Calculated properties

DFT (PBEsol) run on In2Al5As5Bi2 [R3m] finished: C44 = 24.26 GPa, Voigt-Reuss-Hill Poisson ratio ν_VRH = 0.290, speed of sound (longitudinal, polycrystalline) = 4.267 km/s, transverse sound velocity vt of the polycrystalline aggregate = 2.321 km/s, Debye temperature from elastic constants = 257.7 K
MACE-MPA-0 (machine-learned potential) run on Mg-La-Ag compound Mg4LaAg [P4/mmm] finished: C44 = 33.12 GPa, Voigt-Reuss-Hill Poisson ratio ν_VRH = 0.299, speed of sound (longitudinal, polycrystalline) = 4.048 km/s, transverse sound velocity vt of the polycrystalline aggregate = 2.168 km/s, Debye temperature from elastic constants = 249.2 K
SevenNet-l3i5 (machine-learned potential) run on Sc-Ir compound Sc4Ir3 [R-3m] finished: C44 = 38.29 GPa, Voigt-Reuss-Hill Poisson ratio ν_VRH = 0.379, speed of sound (longitudinal, polycrystalline) = 4.075 km/s, transverse sound velocity vt of the polycrystalline aggregate = 1.797 km/s, Debye temperature from elastic constants = 225.0 K
SevenNet-0 (machine-learned potential) run on LiZnBiF6 [P3] finished: C44 = 26.34 GPa, Voigt-Reuss-Hill Poisson ratio ν_VRH = 0.223, speed of sound (longitudinal, polycrystalline) = 3.020 km/s, transverse sound velocity vt of the polycrystalline aggregate = 1.803 km/s, Debye temperature from elastic constants = 257.9 K
MACE-MPA-0 (machine-learned potential) run on CaAu4P2 (calcium gold phosphide) [R-3m] finished: C44 = 10.25 GPa, Voigt-Reuss-Hill Poisson ratio ν_VRH = 0.453, speed of sound (longitudinal, polycrystalline) = 2.543 km/s, transverse sound velocity vt of the polycrystalline aggregate = 0.745 km/s, Debye temperature from elastic constants = 94.11 K
PET-OMat-S (machine-learned potential) run on NaAgH3 (sodium silver hydride) [I4/mmm] finished: C44 = 26.17 GPa, Voigt-Reuss-Hill Poisson ratio ν_VRH = 0.286, speed of sound (longitudinal, polycrystalline) = 4.806 km/s, transverse sound velocity vt of the polycrystalline aggregate = 2.630 km/s, Debye temperature from elastic constants = 396.6 K
hybrid DFT (HSE06) run on NbCoSi (niobium cobalt silicide) [F-43m] finished: C44 = 122.1 GPa, Voigt-Reuss-Hill Poisson ratio ν_VRH = 0.261, speed of sound (longitudinal, polycrystalline) = 7.426 km/s, transverse sound velocity vt of the polycrystalline aggregate = 4.226 km/s, Debye temperature from elastic constants = 575.1 K
PET-OMAD-S (machine-learned potential) run on AuIn4AlTe8 (gold indium aluminum telluride) [P-42m] finished: C44 = 19.51 GPa, Voigt-Reuss-Hill Poisson ratio ν_VRH = 0.276, speed of sound (longitudinal, polycrystalline) = 2.709 km/s, transverse sound velocity vt of the polycrystalline aggregate = 1.506 km/s, Debye temperature from elastic constants = 155.3 K
PET-OMat-S (machine-learned potential) run on Sr3Cr2O6 (strontium chromium oxide) [I4/mmm] finished: C44 = 51.37 GPa, Voigt-Reuss-Hill Poisson ratio ν_VRH = 0.263, speed of sound (longitudinal, polycrystalline) = 6.360 km/s, transverse sound velocity vt of the polycrystalline aggregate = 3.609 km/s, Debye temperature from elastic constants = 492.9 K
DFT (PBEsol) run on B2Ga2Al3Sb7 [R3m] finished: C44 = 30.32 GPa, Voigt-Reuss-Hill Poisson ratio ν_VRH = 0.267, Vickers hardness predicted by an empirical model = 5.017 GPa, speed of sound (longitudinal, polycrystalline) = 4.548 km/s, transverse sound velocity vt of the polycrystalline aggregate = 2.565 km/s, Debye temperature from elastic constants = 287.9 K
PET-MAD-S 1.6 (machine-learned potential) run on Pt-Cd-Ag-Zn compound PtCdAgZn [P4mm] finished: C44 = 31.26 GPa, Voigt-Reuss-Hill Poisson ratio ν_VRH = 0.373, speed of sound (longitudinal, polycrystalline) = 3.313 km/s, transverse sound velocity vt of the polycrystalline aggregate = 1.492 km/s, Debye temperature from elastic constants = 195.8 K
PET-OMat-S (machine-learned potential) run on Ti5VAu2 [P-4m2] finished: C44 = 63.69 GPa, Voigt-Reuss-Hill Poisson ratio ν_VRH = 0.280, speed of sound (longitudinal, polycrystalline) = 5.219 km/s, transverse sound velocity vt of the polycrystalline aggregate = 2.885 km/s, Debye temperature from elastic constants = 377.5 K
MACE-MPA-0 (machine-learned potential) run on Ni8Al3B [P422] finished: C44 = 12.36 GPa, Voigt-Reuss-Hill Poisson ratio ν_VRH = 0.421, speed of sound (longitudinal, polycrystalline) = 5.307 km/s, transverse sound velocity vt of the polycrystalline aggregate = 1.963 km/s, Debye temperature from elastic constants = 293.9 K
MACE-MPA-0 (machine-learned potential) run on Ti6CoSe2 [P-62m] finished: C44 = 72.83 GPa, Voigt-Reuss-Hill Poisson ratio ν_VRH = 0.316, speed of sound (longitudinal, polycrystalline) = 5.879 km/s, transverse sound velocity vt of the polycrystalline aggregate = 3.048 km/s, Debye temperature from elastic constants = 407.0 K
PET-OMat-S (machine-learned potential) run on MgYAlPb2 [P3m1] finished: C44 = 19.00 GPa, Voigt-Reuss-Hill Poisson ratio ν_VRH = 0.316, speed of sound (longitudinal, polycrystalline) = 3.311 km/s, transverse sound velocity vt of the polycrystalline aggregate = 1.717 km/s, Debye temperature from elastic constants = 189.0 K
PET-OMAD-S (machine-learned potential) run on Pt-Ag-Cu compound Pt2AgCu5 [I4/mmm] finished: C44 = 89.76 GPa, Voigt-Reuss-Hill Poisson ratio ν_VRH = 0.353, speed of sound (longitudinal, polycrystalline) = 4.307 km/s, transverse sound velocity vt of the polycrystalline aggregate = 2.053 km/s, Debye temperature from elastic constants = 292.5 K
PET-OMat-S (machine-learned potential) run on Sc-Hf-Cu compound Sc4HfCu [P4/mmm] finished: C44 = 39.79 GPa, Voigt-Reuss-Hill Poisson ratio ν_VRH = 0.303, speed of sound (longitudinal, polycrystalline) = 4.393 km/s, transverse sound velocity vt of the polycrystalline aggregate = 2.335 km/s, Debye temperature from elastic constants = 277.9 K
PET-OMAD-S (machine-learned potential) run on SnSi2 (tin silicide) [I-4m2] finished: C44 = 42.13 GPa, Voigt-Reuss-Hill Poisson ratio ν_VRH = 0.283, Vickers hardness predicted by an empirical model = 5.083 GPa, speed of sound (longitudinal, polycrystalline) = 5.290 km/s, transverse sound velocity vt of the polycrystalline aggregate = 2.911 km/s, Debye temperature from elastic constants = 333.2 K
PET-OMAD-S (machine-learned potential) run on Al7P2AsSb4 [R3m] finished: C44 = 26.81 GPa, Voigt-Reuss-Hill Poisson ratio ν_VRH = 0.285, Vickers hardness predicted by an empirical model = 4.474 GPa, speed of sound (longitudinal, polycrystalline) = 5.107 km/s, transverse sound velocity vt of the polycrystalline aggregate = 2.801 km/s, Debye temperature from elastic constants = 315.8 K
MACE-MPA-0+D3(BJ) (machine-learned potential) run on CaZn2TeO6 [R3] finished: C44 = 48.17 GPa, Voigt-Reuss-Hill Poisson ratio ν_VRH = 0.331, speed of sound (longitudinal, polycrystalline) = 5.968 km/s, transverse sound velocity vt of the polycrystalline aggregate = 3.000 km/s, Debye temperature from elastic constants = 437.9 K
PET-OMat-S (machine-learned potential) run on Hf4InGeN2 [P-6m2] finished: C44 = 98.09 GPa, Voigt-Reuss-Hill Poisson ratio ν_VRH = 0.275, speed of sound (longitudinal, polycrystalline) = 4.654 km/s, transverse sound velocity vt of the polycrystalline aggregate = 2.592 km/s, Debye temperature from elastic constants = 339.9 K
DFT (PBEsol) run on CsCa4P2As [P4/mmm] finished: C44 = -2.07 GPa
MACE-MPA-0 (machine-learned potential) run on SrCdSn2O6 [R3] finished: C44 = 58.65 GPa, Voigt-Reuss-Hill Poisson ratio ν_VRH = 0.296, speed of sound (longitudinal, polycrystalline) = 5.719 km/s, transverse sound velocity vt of the polycrystalline aggregate = 3.077 km/s, Debye temperature from elastic constants = 431.4 K
PET-OMat-S (machine-learned potential) run on K2Ca2AsP [P-4m2] finished: C44 = 5.88 GPa, Voigt-Reuss-Hill Poisson ratio ν_VRH = 0.343, speed of sound (longitudinal, polycrystalline) = 4.344 km/s, transverse sound velocity vt of the polycrystalline aggregate = 2.125 km/s, Debye temperature from elastic constants = 223.0 K